Simulation summary

compound  space group  theory  ∂P_a/∂T at constant strain at 300 K [MPa/K]  ∂P_b/∂T at constant strain at 300 K [MPa/K]  thermal pressure slope ∂P_th/∂T along c at 300 K [MPa/K]
trigonal Nb2C (niobium hemicarbide)  P-3m1  r2SCAN  3.4  3.4  2.8
RuIr3O8  Immm  r2SCAN  3.0  3.2  2.8
kesterite-type copper zinc tin sulphide  -  r2SCAN  2.2  2.2  2.2
orthorhombic CaZn  Cmcm  r2SCAN  1.9  2.4  1.7
Nb2B3  Cmcm  r2SCAN  5.2  4.2  4.3
delafossite silver aluminium oxide  R-3m  r2SCAN  3.8  3.8  3.1
rhombohedral Sr6CaHf(BO3)6  R-3  r2SCAN  3.1  3.1  2.5
orthorhombic ZrMnP  Pnma  r2SCAN  4.8  4.9  4.5
orthorhombic BaCu2S2  Pnma  r2SCAN  4.3  5.1  5.1
tetragonal Cu2HgSiS4  I-42m  r2SCAN  2.5  2.5  2.3
tetragonal TbMn2Si2  I4/mmm  r2SCAN  3.1  3.1  2.8
AgCuAl2Te4  I-4  r2SCAN+rVV10  1.3  1.3  1.1